gas-phase ion-pair formation e⁻ + Si2H5(NiPr2) → SiH3SiH2NCH(CH3)2⁺ (rearranged) + iPr⁻ + e⁻, parent molecule: (diisopropylamino)disilane by ωB97M-V//ωB97X-D3(BJ) (remark: not checked against measurements) → minimum energy thermochemically required for the reaction at 0 K 8.29 eV
gas-phase ion-pair formation e⁻ + InCp → In⁺ + Cp⁻ + e⁻ by r²SCAN-D4//ωB97X-D3(BJ) (remark: not checked against measurements) → minimum energy thermochemically required for the reaction at 0 K 7.34 eV
the gas-phase dissociative electron attachment e⁻ + B(O)Me → BO⁻ + CH3 by CCSD(T)//ωB97X-D3(BJ) (remark: not checked against measurements) → minimum energy thermochemically required for the reaction at 0 K 2.29 eV
gas-phase ion-pair formation e⁻ + GaMe(OtBu) → GaMe⁺ + OtBu⁻ + e⁻ by B2GP-PLYP-D3(BJ)//ωB97X-D3(BJ) (remark: not checked against measurements) → minimum energy thermochemically required for the reaction at 0 K 8.45 eV
gas-phase dissociative ionization e⁻ + InMe3(C2H4) → InMe2(C2H4)⁺ + CH3 + 2 e⁻ by r²SCAN-D4//ωB97X-D3(BJ) (remark: not checked against measurements) → minimum energy thermochemically required for the reaction at 0 K 7.93 eV
gas-phase dissociative electron attachment e⁻ + MoO2(acac) → MoO2 + acac⁻, acac: acetylacetonato by ωB97M-V//ωB97X-D3(BJ) (remark: not checked against measurements) → minimum energy thermochemically required for the reaction at 0 K 2.51 eV
ZrCl3⁻ formation by electron attachment to gas-phase ZrCl3I with loss of a neutral iodine atom by CCSD(T)//ωB97X-D3(BJ) (remark: not checked against measurements; a ground state's spin is unsure) → minimum energy thermochemically required for the reaction at 0 K 1.91 eV
electron-induced dipolar dissociation of gaseous CHI into I⁻ and CH⁺ by r²SCAN-D4//ωB97X-D3(BJ) (remark: not checked against measurements; a ground state's spin is unsure) → minimum energy thermochemically required for the reaction at 0 K 10.78 eV
the gas-phase dissociative ionization e⁻ + GaF(OH)2 → Ga(OH)2 + F⁺ + 2 e⁻ by PBE0-D3(BJ)//ωB97X-D3(BJ) (remark: not checked against measurements) → minimum energy thermochemically required for the reaction at 0 K 22.60 eV
gas-phase dissociative ionization e⁻ + GeMe3(iPr) → GeMe2(iPr)⁺ + CH3 + 2 e⁻ by PBE0-D3(BJ)//ωB97X-D3(BJ) (remark: not checked against measurements) → minimum energy thermochemically required for the reaction at 0 K 9.49 eV
gas-phase dissociative electron attachment e⁻ + SiCl3(NEt2) → SiCl3 + NEt2⁻ by r²SCAN-D4//ωB97X-D3(BJ) (remark: not checked against measurements) → minimum energy thermochemically required for the reaction at 0 K 3.16 eV
gas-phase dissociative ionization e⁻ + Hf(NMe2)(OMe) → Hf(OMe) + NMe2⁺ + 2 e⁻ by PBE0-D3(BJ)//ωB97X-D3(BJ) (remark: not checked against measurements; a ground state's spin is unsure; the ion is taken intact, though it has a lower isomer) → minimum energy thermochemically required for the reaction at 0 K 12.45 eV
gas-phase dissociative ionization e⁻ + InCl2(OtBu) → InCl(OtBu)⁺ + Cl + 2 e⁻ by PBE0-D3(BJ)//ωB97X-D3(BJ) (remark: not checked against measurements) → minimum energy thermochemically required for the reaction at 0 K 11.04 eV
the gas-phase dissociative electron attachment e⁻ + InH(OMe)2 → InH(OMe) + OCH3⁻ by r²SCAN-D4//ωB97X-D3(BJ) (remark: not checked against measurements) → minimum energy thermochemically required for the reaction at 0 K 1.46 eV
Sn⁺ formation with allyl radical loss by electron impact in the gas phase (e + Sn(C3H5) → Sn⁺ + C3H5 + 2e) by r²SCAN-D4//ωB97X-D3(BJ) (remark: not checked against measurements) → minimum energy thermochemically required for the reaction at 0 K 9.26 eV
the gas-phase dissociative ionization e⁻ + GaMe2(AsH3) → GaMe2 + AsH3⁺ + 2 e⁻ by ωB97M-V//ωB97X-D3(BJ) (remark: not checked against measurements) → minimum energy thermochemically required for the reaction at 0 K 9.86 eV
gas-phase electron-impact dissociative ionization AsH(NH2) + e⁻ → NH2⁺ + AsH + 2e⁻ by PBE0-D3(BJ)//ωB97X-D3(BJ) (remark: not checked against measurements) → minimum energy thermochemically required for the reaction at 0 K 13.83 eV
the gas-phase dissociative ionization e⁻ + CuCl(vtms) → CuCl + SiMe3(vinyl)⁺ + 2 e⁻, vtms: vinyltrimethylsilane by r²SCAN-D4//ωB97X-D3(BJ) (remark: not checked against measurements) → minimum energy thermochemically required for the reaction at 0 K 11.00 eV
the gas-phase dissociative electron attachment e⁻ + Si(GeH3)(OMe)3 → Si(GeH3)(OMe)2⁻ + OCH3 by B2GP-PLYP-D3(BJ)//ωB97X-D3(BJ) (remark: not checked against measurements) → minimum energy thermochemically required for the reaction at 0 K 3.50 eV
the gas-phase dissociative electron attachment e⁻ + LaCl3(OH2) → LaCl2(OH2) + Cl⁻ by ωB97M-V//ωB97X-D3(BJ) (remark: not checked against measurements) → minimum energy thermochemically required for the reaction at 0 K 2.01 eV
ionizing collision of an electron with a free SiFI2 molecule producing SiFI + I⁺ + 2e by B2GP-PLYP-D3(BJ)//ωB97X-D3(BJ) (remark: not checked against measurements) → minimum energy thermochemically required for the reaction at 0 K 11.73 eV
the gas-phase dissociative ionization e⁻ + Si(NH2)2 → Si(NH2) + NH2⁺ + 2 e⁻ by r²SCAN-D4//ωB97X-D3(BJ) (remark: not checked against measurements) → minimum energy thermochemically required for the reaction at 0 K 15.14 eV
the gas-phase dissociative electron attachment e⁻ + As(OEt)2 → As(OEt) + OEt⁻ by CCSD(T)//ωB97X-D3(BJ) (remark: not checked against measurements) → minimum energy thermochemically required for the reaction at 0 K 1.41 eV
GaCl2(NH3)⁺ + Cl + 2e⁻ channel in electron ionization of gaseous GaCl3(NH3) by r²SCAN-D4//ωB97X-D3(BJ) (remark: not checked against measurements) → minimum energy thermochemically required for the reaction at 0 K 11.17 eV
gas-phase dissociative ionization e⁻ + WCl5(SMe2) → WCl4(SMe2) + Cl⁺ + 2 e⁻ by PBE0-D3(BJ)//ωB97X-D3(BJ) (remark: not checked against measurements) → minimum energy thermochemically required for the reaction at 0 K 15.63 eV
the gas-phase ion-pair formation e⁻ + WO2Br → WOBr⁺ + O⁻ + e⁻ by PBE0-D3(BJ)//ωB97X-D3(BJ) (remark: not checked against measurements) → minimum energy thermochemically required for the reaction at 0 K 13.95 eV
gas-phase dissociative ionization e⁻ + Mg(vinyl)2 → Mg(vinyl)⁺ + C2H3 + 2 e⁻ by PBE0-D3(BJ)//ωB97X-D3(BJ) (remark: not checked against measurements) → minimum energy thermochemically required for the reaction at 0 K 9.66 eV
gas-phase dissociative electron attachment e⁻ + MoMeF2 → MoF2⁻ + CH3 by B2GP-PLYP-D3(BJ)//ωB97X-D3(BJ) (remark: not checked against measurements; a ground state's spin is unsure) → minimum energy thermochemically required for the reaction at 0 K 1.25 eV
the gas-phase dissociative ionization e⁻ + AsH(tBu) → As(tBu)⁺ (rearranged) + H + 2 e⁻ by CCSD(T)//ωB97X-D3(BJ) (remark: not checked against measurements) → minimum energy thermochemically required for the reaction at 0 K 10.82 eV
gas-phase electron-impact dissociative ionization W(CO)3 + e⁻ → CO⁺ + W(CO)2 + 2e⁻ by PBE0-D3(BJ)//ωB97X-D3(BJ) (remark: not checked against measurements) → minimum energy thermochemically required for the reaction at 0 K 16.95 eV
gas-phase dissociative ionization e⁻ + GeF4(SMe2) → GeF4 + Me2S⁺ + 2 e⁻ by B2GP-PLYP-D3(BJ)//ωB97X-D3(BJ) (remark: not checked against measurements) → minimum energy thermochemically required for the reaction at 0 K 8.98 eV
the gas-phase dissociative ionization e⁻ + Et2S → CH3CH2SCH2CH2⁺ (rearranged) + H + 2 e⁻, parent molecule: diethyl sulfide by r²SCAN-D4//ωB97X-D3(BJ) (remark: not checked against measurements) → minimum energy thermochemically required for the reaction at 0 K 10.20 eV